According to GGA-PBEsol, rutile TiO2 ((111) film strained 50% of the way to the lattice of SnO2, space group Cc) (remark: not checked against measurements) has a ΔE_strain relative to the unstrained structure of 42.1 meV per formula unit, a ⟨σ_∥⟩ (tension positive) of 7.4 GPa, an in-plane strain imposed via the basal lattice parameter (positive = tensile) of 1.91 % and an ε_in-plane imposed through lattice constant c (tensile strain positive) of 4.63 %.
At the r2SCAN+rVV10 level, rutile TiO2 with 1 Si for Ti in 8 formula units ((101) film clamped to the lattice of IrO2, space group P-1) (remark: not checked against measurements) shows a ΔE_strain relative to the unstrained structure of 4.4 meV per formula unit, a ⟨σ_∥⟩ (tension positive) of 0.4 GPa, an in-plane strain imposed via the basal lattice parameter (positive = tensile) of -1.44 % and an ε_in-plane imposed through lattice constant c (tensile strain positive) of 8.20 %.
At the r2SCAN+rVV10 level, rutile TiO2 ((101) film at +1% biaxial strain, space group P1) (remark: not checked against measurements; its symmetry isn't settled) shows a ΔE_strain relative to the unstrained structure of 7.7 meV per formula unit and a ⟨σ_∥⟩ (tension positive) of 3.6 GPa.
According to r2SCAN+rVV10, BaSnO3 with the perovskite structure ((111) film at 0% biaxial strain, space group Pm-3m) (remark: not checked against measurements) has a ΔE_strain relative to the unstrained structure of 0.0 meV per formula unit and a ⟨σ_∥⟩ (tension positive) of 0.0 GPa.